Simulation summary

Q: What does LDA give for the (001) NaCl-type cesium iodide surface (11.7 Å thin film)?
A: The calculated energy gap is 3.87 eV.
As measured, bulk CsI (Pm-3m) has a band gap of 6.2 eV.

Q: What does MACE-MPA-0 (machine-learned potential) give for Zn substituting for In (site 1 of 2) in InSc2N3 (Amm2) (1 in 4)?
A: The substitution energy is 0.33 eV.

Q: What does PBE give for Fe_{Co} in cobalt nickel silicide (CoNiSi4) (P4/mmm) (1-in-4 replacement)?
A: The substitution energy is 0.37 eV.

Q: What does r²SCAN give for the (11-20) facet of AgTaO3 (silver tantalate) (R-3c) (8.2 Å thin film)?
A: The valence band maximum below the vacuum level is 5.95 eV.

Q: What does PBE0@PBE give for Bi3S2SbTe4 (Cm)?
A: The calculated Eg (direct) is 1.186 eV.

Task: estimate the LDA result for a nanosheet of ordered GeSe0.5S0.5.
Answer: formation energy -0.17 eV per atom

Task: estimate the PBE result for lanthanum ruthenium aluminum boride (LaRu2Al2B) (P4/mmm).
Answer: density of states within about 0.4 eV of the Fermi energy 0.421 states/eV per atom

Q: What does PBE+D3 give for a nanosheet of BiSbTe3 (C2/m) (thickness 1 layer)?
A: The hole effective mass (harmonic mean over directions) is 0.726 m_0.

Q: What does PBE give for the (001) surface of MnP-type NiSi (Pnma) (5.6 Å film)?
A: The density of states within about 0.2 eV of the Fermi energy is 0.642 states/eV per atom.

Task: estimate the PBEsol+U result for Zn_{Cu} in rubidium copper telluride (RbCuTe) (P4/nmm) (25% Zn doping, +1% biaxial strain in the (001) plane) (remark: doubtful).
Answer: net μ_spin per cell 0.268 Bohr magnetons and max. atomic spin moment ms 0.050 Bohr magnetons

Task: estimate the r²SCAN result for a neutral H interstitial in fluorite-type SrCl2 (Fm-3m) (24-atom cell) (remark: doubtful).
Answer: max. atomic spin moment ms 0.828 Bohr magnetons

Q: What does PBE give for a vanadium dopant on a Hf site in hafnium niobium oxide (HfNbO4) (P-4m2) (1-in-4 replacement)?
A: The lattice parameter a is 3.549 Å, the unit-cell edge length c is 5.131 Å, the avg. dopant–NN distance (4 neighbors) is 1.856 Å and the per-atom volume change ΔV/V0 is -1.899 %.

Task: estimate the r²SCAN result for tetra-auricupride (AuCu).
Answer: density of states within about 0.2 eV of the Fermi energy 0.296 states/eV per atom and average band velocity magnitude at EF 11.90 10⁵ m/s

Q: What does MACE-MPA-0 (machine-learned potential) give for the (100) surface of Ni2Au (C2/m) (13.1 Å film)?
A: The surface energy is 0.95 J m⁻².

Task: estimate the PBEsol result for N_{S} in a sheet of SSeW (1-in-12 replacement).
Answer: net μ_spin per cell 1 Bohr magnetons and max. atomic spin moment ms 0.202 Bohr magnetons

Task: estimate the LDA result for InGa3Sb4 (P-43m) (remark: doubtful).
Answer: GH 18.45 GPa, Young's modulus E in the Hill approximation 49.57 GPa, largest normal-mode wavenumber at the simulation cell's Brillouin-zone center 203.2 cm^-1, ν (Hill average) 0.343, hardness (Vickers, empirical estimate) 2.786 GPa and aggregate compressional wave velocity VP 3.668 km s⁻¹